PBE0-D3(BJ) run on gaseous GaCl3(NCMe), NCMe: acetonitrile finished: Ga-Cl internuclear separation (center-ligand) = 2.140 Å, Ga-N internuclear separation (center-ligand) = 2.064 Å, IAO charge on the central Ga = 0.79 e, atoms-in-molecules (AIM) charge of the central Ga atom = 1.70 e
ωB97X-D3(BJ) run on gaseous GaCl2(Me-amd), name: dichloro(N,N'-dimethylacetamidinato)gallium finished: center-to-ligand Ga-Cl separation = 2.147 Å, center-to-ligand Ga-N separation = 1.971 Å, θ_Cl-Ga-Cl = 115 deg, Cl–Ga–N valence angle = 116 deg, θ_N-Ga-N = 67 deg
ωB97X-D3(BJ) run on gaseous GaCl2(NHtBu)⁺, doublet, cation of: (tert-butylamido)dichlorogallium (remark: the ion is at best metastable) finished: center-to-ligand Ga-Cl separation = 2.078 Å, distance between the gallium and nitrogen atoms = 1.957 Å, θ_Cl-Ga-Cl = 135 deg, smallest Cl–Ga–N valence angle = 112 deg, max. bond angle Cl-Ga-N = 113 deg
ωB97X-D3(BJ) run on gaseous GaCl(NMe2), name: chloro(dimethylamido)gallium finished: distance between the gallium and chlorine atoms = 2.171 Å, distance between the gallium and nitrogen atoms = 1.824 Å, Cl–Ga–N valence angle = 116 deg
PBE0-D3(BJ) run on gaseous [GaCl2(OtBu)]2 finished: Ga-Cl internuclear separation (center-ligand) = 2.133 Å, Ga-O internuclear separation (center-ligand) = 1.898 Å, IAO charge on the central Ga = 0.91 e, atoms-in-molecules (AIM) charge of the central Ga atom = 1.79 e, M···M distance (M = central atom) = 2.900 Å
PBE0-D3(BJ) run on gaseous GaCl2(NHtBu) finished: Ga-Cl internuclear separation (center-ligand) = 2.121 Å, Ga-N internuclear separation (center-ligand) = 1.784 Å, IAO charge on the central Ga = 0.86 e, atoms-in-molecules (AIM) charge of the central Ga atom = 1.63 e
ωB97X-D3(BJ) run on gaseous GaCl2I⁻, doublet, anion of: dichloroiodogallium finished: center-to-ligand Ga-Cl separation = 2.248 Å, distance between the gallium and iodine atoms = 2.604 Å, θ_Cl-Ga-Cl = 107 deg, Cl–Ga–I valence angle = 108 deg